Computed values

Hf3ZrS5Se3 (Pm), +4.5% uniaxial strain along [100] by PBE+D3(BJ) → first-shell Zr bond distance (max.) 2.737 Å, average lateral strain -0.781 %
ZrNb2TaSi8 (C222) by r2SCAN → first-shell Zr bond distance (max.) 3.293 Å
orthorhombic ZrS2 (zirconium(IV) sulfide) (Pca21, #29), ε_[100] = +1.5%, uniaxial by PBEsol → first-shell Zr bond distance (max.) 2.676 Å, average lateral strain -0.531 %
ZrTiH2 (Pm), -1.5% biaxial strain in the (001) plane by PBE → first-shell Zr bond distance (max.) 2.046 Å, out-of-plane strain ε⊥ for the (001) orientation 1.327 %
orthorhombic ordered Hf0.25Zr0.75O2 (C222, #21), +3% (100) biaxial strain by LDA → first-shell Zr bond distance (max.) 2.166 Å, out-of-plane strain ε⊥ for the (100) orientation -3.926 %
monoclinic Zr2Mo5CrN8 (P2/m, #10), +3.6% (001) biaxial strain by PBEsol → first-shell Zr bond distance (max.) 2.296 Å, out-of-plane strain ε⊥ for the (001) orientation -1.798 %
monoclinic ordered Zr0.5Ti0.5Se2 (P2/m, #10), -1.2% (100) biaxial strain by r2SCAN+D3(BJ) → first-shell Zr bond distance (max.) 2.659 Å, out-of-plane strain ε⊥ for the (100) orientation 0.645 %
BaSrZr2O6 (Amm2), -1.5% biaxial strain in the (001) plane by LDA → first-shell Zr bond distance (max.) 2.100 Å, out-of-plane strain ε⊥ for the (001) orientation 1.251 %